DFT results

orthorhombic BaTiO3(010)/hexagonal CaP(10-10) interface
functional: r²SCAN+rVV10 with HSE06 band edges
valence band offset of BaTiO3 with respect to CaP: -2.68 eV
conduction band offset of BaTiO3 with respect to CaP: -0.19 eV

MgS1−xSex (x = 0.1875)/ZnSe1−xTex (x = 0.1875), (110) orientation, at the in-plane lattice constant of Hg0.1875Mg0.8125S
functional: HSE06 + SOC
conduction band offset of ZnSe0.8125Te0.1875 with respect to MgS0.8125Se0.1875: -0.486 eV
valence band offset of MgS0.8125Se0.1875 with respect to ZnSe0.8125Te0.1875: -1.609 eV
theoretical band gap E_g of MgS0.8125Se0.1875: 4.114 eV
theoretical band gap E_g of ZnSe0.8125Te0.1875: 2.020 eV

Si0.28125Ge0.59375Sn0.125/Ge, (001) orientation, at the in-plane lattice constant of Ge
functional: HSE06 + SOC
conduction band offset of Ge with respect to Si0.28125Ge0.59375Sn0.125: -0.019 eV
valence band offset of Si0.28125Ge0.59375Sn0.125 with respect to Ge: -0.028 eV
theoretical band gap E_g of Si0.28125Ge0.59375Sn0.125: 0.763 eV
theoretical band gap E_g of Ge: 0.716 eV

tetragonal AgGaS2(110) covered by hexagonal C(0001)
functional: r²SCAN+rVV10 with HSE06 band edges
remark: this method failed a lab check: a barrier's change between two metals on one substrate
n-SBH: 0.15 eV
p-SBH: 2.12 eV

1L-MoSeTe/1L-BiI3
functional: r²SCAN+rVV10 with HSE06 band edges
remark: this method failed a lab check: barrier for holes
valence band offset of BiI3 with respect to MoSeTe: -1.800 eV

TaNi2Ga/α-Ga2O3(0001) stack
functional: DFT-r2SCAN
γ_int: 0.64 J/m2

tetragonal AgAlSe2(101)/monoclinic LaNbO4(22-1) interface
functional: r²SCAN+rVV10 with HSE06 band edges
valence band offset of AgAlSe2 with respect to LaNbO4: 2.23 eV
conduction band offset of AgAlSe2 with respect to LaNbO4: -0.71 eV

rhombohedral NaLuS2(10-14)/β-In2S3(001) interface
functional: r²SCAN+rVV10 with HSE06 band edges
valence band offset of NaLuS2 with respect to In2S3: 0.13 eV
conduction band offset of NaLuS2 with respect to In2S3: 1.44 eV

cubic InSb(100)/tetragonal Ba2ZnN2(001) interface
functional: r²SCAN+rVV10 with HSE06 band edges
valence band offset of InSb with respect to Ba2ZnN2: 0.32 eV
conduction band offset of InSb with respect to Ba2ZnN2: -0.78 eV

Im-3m Ta(111) on P63/mmc Sc2O2S(0001)
functional: r²SCAN+rVV10
minimum distance across the interface d_min: 2.01 Å
interface dipole: 0.50 eV

cubic MgSe2(100)/ε-GaSe(0001) interface
functional: r²SCAN+rVV10 with HSE06 band edges
valence band offset of MgSe2 with respect to GaSe: -0.40 eV
conduction band offset of MgSe2 with respect to GaSe: 0.49 eV

cubic GaN(110)/cubic RuSi(110) interface
functional: r²SCAN+rVV10 with HSE06 band edges
valence band offset of GaN with respect to RuSi: -2.47 eV
conduction band offset of GaN with respect to RuSi: -0.16 eV

GaN covered by amorphous Hf0.7Ga0.3O1.59N0.18
functional: r²SCAN with hybrid band edges
remark: a learned potential made the glass; this method failed a lab check: barrier for electrons
conduction band offset (CBO, Hf0.7Ga0.3O1.59N0.18 relative to GaN): 1.581 eV

hexagonal Mg(0001)/tetragonal CdSiAs2(110) interface
functional: r²SCAN+rVV10
minimum distance across the interface d_min: 2.64 Å
interface dipole: -0.52 eV

Pt(311) contact on GaN(10-10) with N replaced by Se at the interface, 2.02×10¹⁴ atoms/cm²
functional: DFT-r2SCAN
remark: a lone dopant may differ; an idealized interface; this method failed its lab check on Si and Ge
change in the conduction-band Schottky barrier with dopant segregation (doped − undoped): -0.56 eV

hexagonal MoTe2(0001)/tetragonal InGaSb2(112) [zincblende (110)] interface
functional: r²SCAN+rVV10 with HSE06 band edges
valence band offset of MoTe2 with respect to InGaSb2: -0.68 eV
conduction band offset of MoTe2 with respect to InGaSb2: 0.41 eV

Mo2N/GaP(100) stack
functional: r²SCAN with HSE06 band edges
remark: this method failed its lab check
n-SBH: 1.28 eV
p-SBH: 0.95 eV

ZrNi2Si2 on 3C-SiC(110)
functional: DFT-r2SCAN
γ_int: 2.62 J/m2

cubic La2Hf2O7(110)/monoclinic Ga2Se3(010) interface
functional: r²SCAN+rVV10
work of separation: 0.76 J/m2
minimum distance across the interface d_min: 1.84 Å
interface dipole: -1.20 eV

La0.5Y0.5AlO3/Ba0.5Sr0.5TiO3 on Ba0.5Sr0.5GeO3(001)
functional: a dielectric-dependent hybrid + SOC
valence band offset of La0.5Y0.5AlO3 with respect to Ba0.5Sr0.5TiO3: -0.453 eV
theoretical band gap E_g of La0.5Y0.5AlO3: 6.536 eV
theoretical band gap E_g of Ba0.5Sr0.5TiO3: 3.298 eV

Mo3Ti/amorphous ZrO2 interface
functional: DFT-r2SCAN
remark: a learned potential made the glass; this method failed a lab check: effective work function on HfO₂
metal gate effective work function: 3.990 eV

trigonal Si3N4(10-10) covered by cubic MgPd(110)
functional: r²SCAN+rVV10 with HSE06 band edges
remark: this method failed a lab check: a barrier's change between two metals on one substrate
n-SBH: 4.72 eV
p-SBH: 1.42 eV

Im-3m Mo(100) on I-42m Zr3GeO8(001)
functional: r²SCAN+rVV10
minimum distance across the interface d_min: 2.04 Å
interface dipole: -0.61 eV

tetragonal V8N(100)/cubic TiIr3(100) interface
functional: r²SCAN+rVV10
work of separation: 6.56 J/m2
minimum distance across the interface d_min: 2.36 Å
V_CPD: -0.20 eV